First-principles data

r²SCAN run on (101̄0) NdVGe₃ surface (P6₃/mmc, hexagonal) finished: work function = 4.2 eV
G₀W₀@r²SCAN run on InAl₂N₃ (Cmc2₁, orthorhombic) finished: calculated band gap by G0W0 = 3.94 eV
a search for surface states (r²SCAN) run on Bi2Mg4O9 (P-3c1) (remark: may differ on a face or cut of like energy) finished: calculated reach of empty surface states into the gap = 0.00 eV, calculated reach of filled surface states into the gap = 0.00 eV, calculated part of the gap that surface states fill = 0.00 eV
r²SCAN run on Ti₂CoSi₂ (C2/m, monoclinic) finished: net moment = 0.0 μB/atom